DFT results

At the DFT-r2SCAN level, monoclinic GaNa3S3 in P21/c shows a mass density of 2.49 g/cm^3, an E_hull (compound itself excluded from the hull) of -2 meV atom⁻¹ and a cohesive energy of 3.36 eV/atom.

According to DFT-r2SCAN, Mg3UN4 in Cmmm has a mass density of 6.56 g/cm^3, an E_hull (compound itself excluded from the hull) of 65 meV atom⁻¹ and a cohesive energy of 4.97 eV/atom.

At the DFT-r2SCAN level, monoclinic WBi2O6 in C2/m shows a mass density of 9.31 g/cm^3, an E_hull (compound itself excluded from the hull) of 22 meV atom⁻¹ and a cohesive energy of 5.11 eV/atom. Experiment gives WBi2O6 (Pca21) a density of 9.5 g/cm³.

According to DFT-r2SCAN, Li3Sc5O8 in P-4m2 has a mass density of 3.82 g/cm^3, an E_hull (compound itself excluded from the hull) of 28 meV atom⁻¹, a cohesive energy of 6.19 eV/atom and a density of states at the Fermi level of 0.16 per eV per atom.

According to r2SCAN+rVV10, orthorhombic La2LiTe3 in Immm has a mass density of 5.70 g/cm^3, an E_hull (compound itself excluded from the hull) of 24 meV atom⁻¹, a cohesive energy of 4.58 eV/atom and a density of states at the Fermi level of 0.40 per eV per atom.

At the vdW-DF-cx level, orthorhombic In2MgCu2S5 in C2221 shows a mass density of 4.21 g/cm^3 and an E_hull (compound itself excluded from the hull) of 25 meV atom⁻¹.

At the DFT-r2SCAN level, orthorhombic TiSr7N6 in Pbcn shows a mass density of 4.63 g/cm^3, an E_hull (compound itself excluded from the hull) of -1 meV atom⁻¹ and a cohesive energy of 4.26 eV/atom.

According to r2SCAN+D4, trigonal AlGeTe3 in P-31m has a mass density of 5.32 g/cm^3 and an E_hull (compound itself excluded from the hull) of -1 meV atom⁻¹.

According to r2SCAN+rVV10, trigonal HgCsBr3 in P3121 has a mass density of 5.28 g/cm^3, an E_hull (compound itself excluded from the hull) of -9 meV atom⁻¹ and a cohesive energy of 2.36 eV/atom.

At the r2SCAN0 level, CaFe2O4-type Dy2BaO4 shows a mass density of 8.13 g/cm^3 and an E_hull (compound itself excluded from the hull) of -28 meV atom⁻¹.

According to DFT-r2SCAN, cubic ordered VW0.5Mo0.5 in Fm-3m has a mass density of 11.04 g/cm^3, an E_hull (compound itself excluded from the hull) of 10 meV atom⁻¹, a cohesive energy of 5.84 eV/atom and a density of states at the Fermi level of 0.72 per eV per atom.

According to DFT-r2SCAN, rhombohedral In2Mg3Se6 in R3 has a mass density of 4.15 g/cm^3, an E_hull (compound itself excluded from the hull) of 27 meV atom⁻¹ and a cohesive energy of 3.39 eV/atom.

At the DFT-r2SCAN level, BaPd2Al in Pmmn shows a mass density of 6.55 g/cm^3, an E_hull (compound itself excluded from the hull) of -8 meV atom⁻¹, a cohesive energy of 4.22 eV/atom and a density of states at the Fermi level of 0.33 per eV per atom.

According to r2SCAN+rVV10, rhombohedral SnPb4TeS4 in R3m has a mass density of 7.34 g/cm^3, an E_hull (compound itself excluded from the hull) of 28 meV atom⁻¹ and a cohesive energy of 3.65 eV/atom.

At the r2SCAN+rVV10 level, chalcopyrite InCuTe2 shows a mass density of 6.03 g/cm^3, an E_hull (compound itself excluded from the hull) of -29 meV atom⁻¹ and a cohesive energy of 3.26 eV/atom. Measurements on it find a density of 6.1 g/cm³ (chalcopyrite) and a cohesive energy of 2.78 eV per atom (heat of atomization).

At the DFT-r2SCAN level, double perovskite Ca2FeOsO6 in P21/c shows a mass density of 6.18 g/cm^3, an E_hull (compound itself excluded from the hull) of -38 meV atom⁻¹ and a cohesive energy of 5.64 eV/atom.